ordered Si₀.₅Sn₀.₅ (Pnnm, #58) was studied in PET-OMAD-S (machine-learned potential), where its VRH shear modulus G equals 28.88 GPa, its Young's modulus (Voigt–Reuss–Hill average) equals 74.27 GPa, its Poisson's ratio (Voigt–Reuss–Hill average) equals 0.286, its empirically estimated Vickers hardness equals 4.360 GPa, its longitudinal wave speed c_L in a polycrystal equals 4.598 km/s and its transverse sound velocity v_t of the polycrystalline aggregate equals 2.517 km/s.

Within PET-MAD-S 1.6 (machine-learned potential), CaSr5As4 (P-3m1) is found to have a VRH shear modulus G of 15.61 GPa, a Young's modulus (Voigt–Reuss–Hill average) of 40.46 GPa, a C11 of 66.46 GPa, a C12 of 32.25 GPa, a C13 of 29.47 GPa and a C33 of 28.00 GPa.

Nb₈AlGaGe₂ (P422, #89) was studied in PET-MAD-S 1.6 (machine-learned potential), where its VRH shear modulus G equals 100.7 GPa, its Young's modulus (Voigt–Reuss–Hill average) equals 249.9 GPa, its C11 equals 270.3 GPa, its C12 equals 102.0 GPa, its C13 equals 104.5 GPa and its C33 equals 284.9 GPa.

Within MACE-MPA-0 (machine-learned potential), MgScAu₂Si₂ (P6̄m2, #187) is found to have a VRH shear modulus G of 37.97 GPa, a Young's modulus (Voigt–Reuss–Hill average) of 100.3 GPa, a C11 of 170.7 GPa, a C12 of 76.31 GPa, a C13 of 67.44 GPa and a C33 of 103.9 GPa.